Ca2Pt3O8 (R-3m) was studied in r2SCAN+rVV10, where its rigidity modulus equals 45 GPa and its modulus of elasticity equals 122 GPa.
Within r2SCAN+rVV10, Gd4PbSb2 (I-42d) is found to have a cell volume per atom of 28.8 Å³ per atom.
Within r2SCAN+rVV10, Ag2CdSiTe4 (I-4) is found to have a crystallographic density Dx of 5.79 g/cm^3, an energy relative to the most stable decomposition products of 5 meV/atom and a cohesive energy of 2.98 eV/atom.
Within r²SCAN, a (211) slab of GdMoB4 (Pbam) is found to have a work function of 3.92 eV.
Cu2MgSiTe4 (I-42m) (face: (1 0 1)) was studied in a learned potential, on slabs that it relaxed and DFT didn't, where its average surface energy of the equilibrium crystal shape from slabs relaxed with a machine-learned potential rather than DFT equals 0.51 J/m^2, its relative area of the predominant {hkl} family on the equilibrium crystal shape (ECS), from MLIP-optimized slabs without DFT reoptimization equals 29 %, its flatness of the equilibrium crystal shape from slabs relaxed with a machine-learning potential rather than DFT equals 1.355, its elongation of the equilibrium crystal shape from slabs relaxed with a machine-learned potential rather than DFT equals 1, its sphericity of the equilibrium crystal shape from slabs relaxed with a machine-learning potential rather than DFT equals 0.94 and its Wulff area fraction of {101} from slabs relaxed with a machine-learned potential and not with DFT equals 29 %.
Within r²SCAN, ZnV3O8 (Iba2) (remark: the magnetic order is undecided) is found to have a net magnetization of 0.08 μB/atom.
PbTeO3 (P41) was studied in HSE, where its calculated band gap Eg equals 3.82 eV.
Sr6GaN5 (P6_3/mcm) was studied in HSE, where its calculated minimum direct energy gap equals 1.18 eV, its calculated Eg^SOC equals 1.18 eV, its crystallographic density Dx equals 4.43 g/cm^3 and its energy relative to the most stable decomposition products equals -1 meV/atom.
Within r²SCAN, the (0001) surface of Zr4SiC2 (P63/mmc) is found to have a r2SCAN-calculated energy of nondissociative adsorption of NH3 of -0.93 eV.
NdCrO4 (neodymium chromate(V)) (I4_1/amd) was studied in PBE0 (remark: 4f levels left out), where its calculated band gap Eg equals 3.05 eV.
Ga7WSi8O28 (P1) was studied in r²SCAN, where its enthalpy of formation equals -2.49 eV/atom.
Within r²SCAN, NaCu3Sb2 (C2/m) is found to have an enthalpy of formation of -0.12 eV/atom.
Within r²SCAN, a (100) slab of Cu2ZnSnSe2S2 (Fmm2) is found to have a r²SCAN adsorption energy of H of 0.28 eV, a r²SCAN adsorption energy of Cl of -0.98 eV and a r²SCAN adsorption energy difference ΔE_H* − ΔE_Cl* of 1.26 eV.
A (120) slab of wurtzite-stannite Cu2MgSiSe4 was studied in r2SCAN+rVV10, where its surface energy σ equals 0.40 J/m^2.
The (01-12) surface of Dy2Cu12Ga5 (R-3m) was studied in r²SCAN, where its surface energy σ equals 1.46 J/m^2.
Within r²SCAN, a (20-21) slab of Hf3GeN2 (P6_3/mmc) is found to have a surface energy σ of 1.76 J/m^2.
Within r²SCAN, a (102) slab of ScNiGa5 (P4/mmm) (no spin) is found to have a surface energy σ of 1.07 J/m^2.
Ag16RhSn7Te8S16 (P1) was studied in r2SCAN+rVV10, where its rigidity modulus equals 12 GPa and its modulus of elasticity equals 33 GPa.
Within r²SCAN, BeAl2SiN4 (I-42m) is found to have a net magnetization of 0.00 μB/atom.
tetragonal TmAgTe2 was studied in HSE06 with spin-orbit coupling where it matters, averaged at 300 K, over all directions (remark: without spin-orbit coupling), where its average effective mass of holes with the HSE06 hybrid functional equals 0.39 mₑ.
Al8Sb7N (C2) was studied in r2SCAN+rVV10, where its calculated minimum direct energy gap equals 0.76 eV.
K3AlTe3 (P21/c) was studied in r²SCAN, where its cell volume per atom equals 38.4 Å³ per atom.
A (211) slab of TaW8 (I4/mmm) was studied in r2SCAN+rVV10, where its work function equals 4.52 eV.
Within HSE06+D3, MoS2 (moly disulfide) (P6_3/mmc) is found to have a calculated band gap Eg of 1.23 eV.